At the scalar-relativistic MP2 level, an isolated pair of neutral Ar and I atoms (lowest electronic state found, relative to the separate atoms) (remark: not checked against measurements) shows an energy relative to the separated atoms at R = 1.5 Å of 28.97 eV, an energy relative to the separated atoms at R = 1.6 Å of 20.66 eV, an energy relative to the separated atoms at R = 1.8 Å of 10.84 eV, an energy relative to the separated atoms at R = 2 Å of 5.634 eV, an energy relative to the separated atoms at R = 2.2 Å of 2.876 eV and an energy relative to the separated atoms at R = 2.4 Å of 1.435 eV.
According to scalar-relativistic PBE0, a neutral Si atom interacting with a neutral Cl atom in vacuum (zero of energy at infinitely separated atoms, lowest electronic state obtained) (remark: not checked against measurements) has an energy relative to the separated atoms at R = 0.125 Å of 11897.0 eV, an energy relative to the separated atoms at R = 0.15 Å of 8693.4 eV, an energy relative to the separated atoms at R = 0.2 Å of 5031.1 eV, an energy relative to the separated atoms at R = 0.25 Å of 3161.9 eV, an energy relative to the separated atoms at R = 0.3 Å of 2138.1 eV and an energy relative to the separated atoms at R = 0.35 Å of 1543.5 eV.
According to scalar-relativistic MP2, a neutral Ar atom interacting with a neutral Hf atom in vacuum (zero of energy at infinitely separated atoms, lowest electronic state obtained) (remark: not checked against measurements; lacks spin-orbit coupling, which matters here) has an energy relative to the separated atoms at R = 1 Å of 138.2 eV, an energy relative to the separated atoms at R = 1.1 Å of 92.37 eV, an energy relative to the separated atoms at R = 1.2 Å of 61.63 eV, an energy relative to the separated atoms at R = 1.3 Å of 42.03 eV, an energy relative to the separated atoms at R = 1.4 Å of 28.97 eV and an energy relative to the separated atoms at R = 1.5 Å of 20.15 eV.
According to scalar-relativistic Hartree-Fock, a neutral B atom interacting with a neutral Ge atom in vacuum (zero of energy at infinitely separated atoms, lowest electronic state obtained) (remark: not checked against measurements) has an energy relative to the separated atoms at R = 0.8 Å of 72.96 eV, an energy relative to the separated atoms at R = 0.9 Å of 47.47 eV, an energy relative to the separated atoms at R = 1 Å of 31.50 eV, an energy relative to the separated atoms at R = 1.1 Å of 20.96 eV, an energy relative to the separated atoms at R = 1.2 Å of 13.54 eV and an energy relative to the separated atoms at R = 1.3 Å of 8.151 eV.
At the scalar-relativistic LDA level, a neutral C atom interacting with a neutral Te atom in vacuum (zero of energy at infinitely separated atoms, lowest electronic state obtained) (remark: not checked against measurements) shows an energy relative to the separated atoms at R = 1.6 Å of -4.241 eV and an energy relative to the separated atoms at R = 1.8 Å of -6.139 eV.
At the scalar-relativistic PBE0 level, a neutral Na atom interacting with a neutral Y atom in vacuum (zero of energy at infinitely separated atoms, lowest electronic state obtained) (remark: not checked against measurements) shows an energy relative to the separated atoms at R = 0.5 Å of 895.7 eV, an energy relative to the separated atoms at R = 0.6 Å of 512.2 eV, an energy relative to the separated atoms at R = 0.7 Å of 298.9 eV, an energy relative to the separated atoms at R = 0.8 Å of 184.4 eV, an energy relative to the separated atoms at R = 0.9 Å of 120.7 eV and an energy relative to the separated atoms at R = 1 Å of 82.53 eV.
At the scalar-relativistic MP2 level, a neutral He atom interacting with a neutral B atom in vacuum (zero of energy at infinitely separated atoms, lowest electronic state obtained) (remark: not checked against measurements) shows an energy relative to the separated atoms at R = 2 Å of 0.289 eV, an energy relative to the separated atoms at R = 2.2 Å of 0.150 eV, an energy relative to the separated atoms at R = 2.4 Å of 0.073 eV and an energy relative to the separated atoms at R = 2.6 Å of 0.033 eV.
At the scalar-relativistic ωB97M-V level, a neutral As atom interacting with a neutral Se atom in vacuum (zero of energy at infinitely separated atoms, lowest electronic state obtained) (remark: not checked against measurements) shows an energy relative to the separated atoms at R = 1.2 Å of 51.61 eV, an energy relative to the separated atoms at R = 1.3 Å of 32.43 eV, an energy relative to the separated atoms at R = 1.4 Å of 19.49 eV, an energy relative to the separated atoms at R = 1.5 Å of 10.79 eV, an energy relative to the separated atoms at R = 1.6 Å of 5.030 eV and an energy relative to the separated atoms at R = 1.8 Å of -0.988 eV.